DFT results

Crystal & System & Functional & Ground-state spin multiplicity \\
\hline
gaseous IrH3 & name: iridium trihydride & ωB97M-V//ωB97X-D3(BJ) & 1 \\
gaseous Si(SiCl3)Cl & name: chloro(trichlorosilyl)silicon & ωB97M-V//ωB97X-D3(BJ) & 1 \\
gaseous MoCp(OMe) & name: (cyclopentadienyl)(methoxo)molybdenum & ωB97M-V//ωB97X-D3(BJ) & 3 \\
gaseous Nb(OH)3⁻ & anion of: trihydroxoniobium & ωB97M-V//ωB97X-D3(BJ) & 2 \\